Task: estimate the PBEsol on r2SCAN+rVV10 geometries result for a free-standing β-Ga₂O₃ (100) slab (C2/m phase) with 6 cation layers (indexed on a 12.2 × 3.0 × 5.8 Å cell, 2×1 cell, bare, doped with 1 Si for Ga and 1 N for O per 35 Å² cell, dopants in the middle layers) (remark: not checked against measurements).
Answer: solution energy (taking up α-cristobalite and NH3 and giving off β-Ga2O3 and H2O) 1.905 eV per Si and magnitude of the change on doping in the vacuum-level step 0.65 eV